formula	system	method	remark	result
a (001) superlattice of perovskite BaTiO3 and BaZrO3	3 and 1 cation planes in turn, stress-free, space group Pmc21, pseudocubic axes a ≤ b, single domain at 0 K and fixed strain	GGA-PBEsol	the same calculation in r2SCAN+rVV10 missed its lab check; the cell is polar, so this may be a frozen ferroelectric's response	permittivity between fields of ±1 MV/cm (normal to the layers) 91.9; polarization induced by 1 MV/cm (normal to the layers) 8.05 μC/cm²; energy density stored at 1 MV/cm (normal to the layers) 3.84 J/cm³
perovskite BaZrO<sub>3</sub> with 1 Mg and 2 Ta both substituting for Zr per 8 formula units	most stable configuration found, fully relaxed (zero stress), space group P4/m, a ≤ b ≤ c in pseudocubic setting, single domain, clamped, 0 K	GGA-PBEsol	not checked against measurements	permittivity between fields of ±1 MV/cm (along c) 55.9; polarization induced by 1 MV/cm (along c) 4.86 μC/cm²; energy density stored at 1 MV/cm (along c) 2.40 J/cm³
perovskite BaTiO<sub>3</sub> supercell of 8 formula units with 2 Ti replaced by In and 1 O removed	most favorable arrangement found, cell and ions relaxed, space group P1, pseudo-cubic axes with a ≤ b ≤ c, monodomain fixed-strain response at 0 K	r²SCAN+rVV10 with PBEsol's Born charges and ε∞	this method missed its lab check	permittivity between fields of ±1 MV/cm (along c) 30.3; polarization induced by 1 MV/cm (along c, in the stiffer sense) 2.35 μC/cm²; energy density stored at 1 MV/cm (along c, in the stiffer sense) 1.16 J/cm³; polarization induced by 1 MV/cm (along c, in the softer sense) 2.83 μC/cm²; energy density stored at 1 MV/cm (along c, in the softer sense) 1.48 J/cm³
rutile TiO<sub>2</sub> with 1 Ti replaced by Er and 1 by Ta in a supercell of 16 formula units	minimum-energy arrangement among those tried, cell and ions relaxed to zero stress, Cm, a ≤ b along the undistorted rutile axes, single-domain state, fixed cell, 0 K	DFT-LDA	the same calculation in r2SCAN+rVV10 missed its lab check; the rutile cell can't hold a distortion that may lower it; functionals disagree on how polar it is; the cell is polar, so this may be a frozen ferroelectric's response; undoped rutile TiO2 comes out much too soft	permittivity between fields of ±1 MV/cm (along b) 191; polarization induced by 1 MV/cm (along b, in the stiffer sense) 16.50 μC/cm²; energy density stored at 1 MV/cm (along b, in the stiffer sense) 6.86 J/cm³; polarization induced by 1 MV/cm (along b, in the softer sense) 17.09 μC/cm²; energy density stored at 1 MV/cm (along b, in the softer sense) 7.21 J/cm³